Simulation summary

In2C3N6 (C2/m), cell parameters taken from Y2C3N6 by DD-RSH-CAM+SOC → computed energy band gap 1.99 eV
MgHfAu2 (Fm-3m) by optB88-vdW → lowest zone-centre optic mode frequency (negative when imaginary) 84.46 cm^-1
W4TaN5 (Amm2) by r²SCAN+SOC → average volume per atom 10.3 Å3/atom
SnGeSi6 (R3) by HSE06 (remark: doubtful: it includes the strain energy of another functional's geometry) → formation energy 0.22 eV atom⁻¹
GaSBr (C2/m) by DD-PBE0 → computed energy band gap 4.29 eV
ordered Mg0.75Zn0.25Se0.5Te0.5 (R3m) by HSE06 → computed minimum vertical band gap 2.230 eV, direction-averaged hole mass mh (harmonic mean) 0.395 m0
CuLa2LiO2Se2 (P-4m2) by ωB97X → computed minimum vertical band gap 7.933 eV
Ti3SiC (Pm-3m) by HSE06 → computed energy band gap 0.00 eV